DFT results

1. clean β-Si$_{3}$N$_{4}$(0001) surface, surface Si atom (bonded to 3 N, and to F of the adsorbate; 0.4 Å below the adsorbate-free surface's top heavy atom; one of 2 alike) beside intact adsorbed SiF4, coverage 0.67 per nm²: r2SCAN on r2SCAN+rVV10 geometries (remark: the surface is metastable, as it has a lower form; partly dissociated, with a bond stretched by over 18%; at best metastable, as a reacted form is lower) Bader atomic charge q(Si) in the electronic ground state 3.05 e, Bader charge of Si with the core hole (hole charge included) 2.98 e, initial-state Si 2p3/2 CLS range over like atoms (max − min) 0.27 eV
2. bare Cu(111) surface, Si atom (bonded to 3 F, and to Cu of the surface) of intact adsorbed SiF3, coverage 1.14 per nm²: r2SCAN on r2SCAN+rVV10 geometries Bader atomic charge q(Si) in the electronic ground state 2.44 e, Bader charge of Si with the core hole (hole charge included) 2.27 e, increase in the adsorbate's Bader electron population with the core hole (an overestimate of the charge transfer) 0.91